Calculated properties

Pt(MeCp)Me3 adsorbed on Si(100)-(2×1), with one H on each dimer atom, coverage 0.85 per nm², intact by r²SCAN+rVV10 => net charge of the adsorbed species by Bader partitioning -0.01 e, vacuum-level change caused by the adsorbate -0.17 eV
methylated amorphous SiO2 (a model of SiOCH), with 2.8 Si-CH3 and 1.4 OH per nm², tricarbonyl(1,3-cyclohexadiene)ruthenium adsorbed on a full inhibitor layer of bis(dimethylamino)dimethylsilane (bound by SiMe2(NMe2)2 + H* → SiC4H12N* + C2H7N; 0.7 per nm²), 1.45 nm² cell by ωB97M-V//r²SCAN+rVV10 (remark: not checked against measurements; one patch of a glass that a learned potential made; the slab may have a lower form) => molecular adsorption energy, E(surface + molecule) − E(surface) − E(molecule) -0.70 eV
gas-phase oxidative addition Rh(EtCp)(CO) + Si2H6 → Rh(EtCp)(SiH3)2(CO) by ωB97X-D3(BJ) => Hirshfeld atomic charge q(Rh) in the product 0.22 e
monoclinic HfO₂ (P2₁/c), Re_Hf, net spin 3 μB at charge -2 and 2 μB at charge -3, in a metastable form at charge -3 by DD-r²SCAN (remark: one charge is never the lowest (negative U); the spin is unsure; the host also self-traps holes; such values missed their lab check) => vertical emission energy for radiative hole capture at charge state -3 5.13 eV
W single atom on defective free-standing 1H-MoS₂ monolayer with a seven-atom vacancy (1 Mo + its 6 S neighbours) by r²SCAN+rVV10 (remark: this method missed its lab check; includes a lasting relaxation of the sheet; the empty opening is metastable) => saddle-point energy for permeation relative to the free atom -7.83 eV, E_f of the penetration transition state (μ_W = bulk W) 0.53 eV, energy change from an adatom on the pristine sheet to the transition state for crossing the sheet -5.90 eV
a-InGaZnO₄ at a low density of 5.24 g/cm³, O atom (bonded to 1 In, 1 Ga and 1 Zn; 2.82 Å from the defect) at an O vacancy (charge +2; the missing O was bonded to 1 In, 1 Ga and 1 Zn; nearest metals In at 2.5 Å, Zn at 2.7 Å, Ga at 2.8 Å, Zn at 3.0 Å and In at 3.1 Å) by r²SCAN (remark: not checked against measurements; a learned potential made the glass; without the cell's charged background, about 0.2 eV higher per unit of positive charge; with the core hole its sign may differ) => O 1s XPS binding energy shift (initial-state approximation) referenced to the mean of all O sites in the defect-free film 0.22 eV, change in the atom's initial-state O 1s binding energy on introducing the defect 0.25 eV
bare Mo(110), HfCl4 adsorbed, 1.12 nm² cell by optB88-vdW//r²SCAN+rVV10 (remark: not checked against measurements) => molecular adsorption energy, E(surface + molecule) − E(surface) − E(molecule) -2.82 eV
wurtzite-type Al₀.₆₇Sc₀.₃₃N(0001) capacitor with Al-terminated RuAl(001) electrodes at zero bias, 8 cation planes thick, ordered alloy with zigzag chains of the rarer cation, CsCl-type RuAl strained to fit the film, abrupt single-domain model by r²SCAN+rVV10 (remark: this method missed its lab check; the electrode is strained by up to 5.5%; includes any change in the interface's bonding) => change in electron barrier height on polarisation reversal (pointing away from the electrode minus towards it) -0.04 eV, change in electron barrier height on polarisation reversal (away from the electrode minus towards it, rescaled to a thick film) -0.04 eV, effective screening length of the electrodes -0.002 Å
zinc–rhodium neutral-atom pair in isolation, lowest electronic state found, relative to the separate atoms by scalar-relativistic MP2 (remark: not checked against measurements) => V(r = 0.6 Å) 1078.8 eV, V(r = 0.7 Å) 598.2 eV, V(r = 0.8 Å) 354.1 eV, V(r = 0.9 Å) 218.3 eV, V(r = 1 Å) 136.6 eV, V(r = 1.1 Å) 86.00 eV
c-C(CH₂CH)CH(O)CHCHCHCH/Ru(101̄1) by optB88-vdW//rev-vdW-DF2 (remark: the same calculation in rev-vdW-DF2 missed its lab check) => formation energy taking CH₄(g), H₂O(g) and H₂(g) as reference states 6.00 eV
wurtzite Al0.75Sc0.25N with Y on 16.7% of the cation sites, (0001) film at -1% biaxial strain, one quasi-random Al28Sc12Y8N48 cell, single domain by LDA (remark: not checked against measurements) => stiffness tensor element c11 266 GPa, stiffness tensor element c12 155 GPa, stiffness tensor element c13 137 GPa, stiffness tensor element c33 194 GPa, stiffness tensor element c44 82 GPa
hydroxylated α-Al2O3(0001), with 15.3 bridging OH per nm², Cl atom (bonded to Ti; accepting an H bond from O; one of 4 alike) of intact adsorbed TiCl4, coverage 0.73 per nm² by r²SCAN on r²SCAN+rVV10 geometries => net Bader charge of the chlorine atom in the ground state -0.59 e, Bader charge on core-ionised Cl, counting the hole's positive charge 0.05 e, number of electrons gained by the adsorbate on core-hole formation from Bader analysis, which overestimates the charge transfer 0.19, spread of initial-state Cl 2p3/2 binding-energy shifts over like sites (maximum minus minimum) 0.38 eV